Computed values

HSE06-D3(BJ) on r²SCAN+rVV10 geometries run on boron phosphide stacked AbA Ac on MoSSe whose Se, Mo and S planes run from the bottom up, stacking sequence read from the bottom up, capital letters denote anions, lattice-matched by strain (remark: not checked against measurements; sensitive to the layer spacing, which this method didn't relax) finished: relative energy with respect to AbA Ba stacking = 40.32 meV per unit cell